Calculated properties

[RPBE//rev-vdW-DF2] SiH3SiH2 adsorbed on Ni-terminated δ-Ni2Si(100) (axes b < a < c) (remark: the same calculation in rev-vdW-DF2 missed its lab check; a bond is so stretched that an adsorbate may be little more than its pieces): formation energy (against SiH4(g) and H2(g)) = -1.85 eV
[a collision-limit estimate on PBE0-D3(BJ)] gas-phase reaction Sn(NEtMe)2 → Sn(NEtMe) + NEtMe (remark: not checked against measurements): log10 of an upper bound on the high-pressure rate constant in s⁻¹ (200 °C) = -5.5, log10 of an upper bound on the high-pressure rate constant in s⁻¹ (300 °C) = -0.9, log10 of an upper bound on the high-pressure rate constant in s⁻¹ (400 °C) = 2.3
[a collision-limit estimate on CCSD(T)//PBE0-D3(BJ)] gas-phase reaction As(SMe)3 → As(SMe)2 + SMe (remark: not checked against measurements): log10 of an upper bound on the high-pressure rate constant in s⁻¹ (200 °C) = -7.0, log10 of an upper bound on the high-pressure rate constant in s⁻¹ (300 °C) = -2.5, log10 of an upper bound on the high-pressure rate constant in s⁻¹ (400 °C) = 0.7
[r2SCAN+rVV10] isolated W atom on substrate-free 1H-MoS2 single layer with a through-thickness S divacancy, one S atom missing from each face at the same lateral site, saddle-point geometry for through-sheet diffusion: deformation energy of the sheet = 4.12 eV
[harmonic transition-state theory on rev-vdW-DF2] dissociation of adsorbed Al(N(CH3)2)2(Cp) into adsorbed Al(N(CH3)2)2 and adsorbed Cp on Al/Sc-terminated Al3Sc(111) (remark: this method missed its lab check on barriers): log10 of the forward rate constant in s⁻¹ (200 °C) = 11.5, log10 of the forward rate constant in s⁻¹ (300 °C) = 12.0, log10 of the forward rate constant in s⁻¹ (400 °C) = 12.3, log10 of the backward rate constant in s⁻¹ (300 °C, per site at unit coverages) = 2.5, log10 of the reaction probability per collision from the gas (300 °C) = 0.0
[transition-state theory on HSE06-D3(BJ)//r2SCAN+rVV10] bare monoclinic ZrO2(-111), etch step NF3(g) → 2 F (each on 1 Zr) + F (on 2 Zr) + N (on 1 O), which forms NO, where the NO is held as a cation (NF3 breaking its N-F bond), 1.33 nm² cell (remark: not checked against measurements): log10 of the rate of crossing the barrier in s⁻¹ (from the gas at 1 Torr, per free site, 25 °C) = -3.4, log10 of the rate of crossing the barrier in s⁻¹ (from the gas at 1 Torr, per free site, 250 °C) = -1.3, log10 of the rate of crossing the barrier in s⁻¹ (from the gas at 1 Torr, per free site, 600 °C) = 0.1, log10 of the rate constant of crossing the barrier in s⁻¹ (from the adsorbed state, 25 °C) = 2.1, log10 of the rate constant of crossing the barrier in s⁻¹ (from the adsorbed state, 250 °C) = 6.4, log10 of the rate constant of crossing the barrier in s⁻¹ (from the adsorbed state, 600 °C) = 8.8
[DD-PBE0 on HSE06 geometries] Si (elemental silicon), Si vacancy paired with substitutional Sn, charge -1, spin 1/2, about C2h symmetry, nucleus: Si with 4 Si at 2.36 to 2.39 Å, 3.93 Å from the atom with the most spin, mean of 4 alike (remark: sensitive to the k-mesh): net spin on the atom (in its Voronoi cell) = 0.011 electrons
[r2SCAN+rVV10] bare W(110), reaction HfCl4 → HfCl3* + Cl* at a full inhibitor layer of butanoic acid (bound by nPrCOOH → C4H7O* + O* + ½ H2; 4.0 per nm²), 1.48 nm² cell (remark: not checked against measurements; the inhibitors move aside, over an unknown barrier): reaction energy (from the separated reactants to the adsorbed products) = -1.12 eV